| compound | system | theory | remark | E_ads of the molecule (negative = bound) [eV] |
|---|---|---|---|---|
| bare ruthenium(0001) | bis(ethylcyclopentadienyl)ruthenium adsorbed on a full inhibitor layer of acetic acid (bound by AcOH → C2H3O2* + ½ H2; 7.6 per nm²), less one molecule per cell,, lateral cell area: 1.57 nm² | optB88-vdW//r²SCAN+rVV10 | not checked against measurements | -0.81 |